First-principles data

SOGGA run on GdOCl [P4/nmm], Se substituting for Cl, 1 in 8 finished: total magnetization of the cell = 57 μ_B, maximum site-projected spin moment = 6.794 μ_B
r2SCAN run on Mg₂CuInS₄ [I4̄2m], substitutional Mn on the Cu site, 1-in-4 replacement (remark: doubtful: the moment doesn't fit the electron count, so bands are partly filled on this k-mesh) finished: total magnetization of the cell = 4.577 μ_B, maximum site-projected spin moment = 4.191 μ_B
Hartree-Fock run on BaPbHf₂O₆ [Amm2], substitutional Cu on the Pb site, 1-in-4 replacement finished: total magnetization of the cell = 1 μ_B, maximum site-projected spin moment = 0.956 μ_B
TASK run on Y₂I₃ [C2/m], substitutional Ti on the Y site (9-fold site), 1-in-12 replacement finished: total magnetization of the cell = 1 μ_B, maximum site-projected spin moment = 1.727 μ_B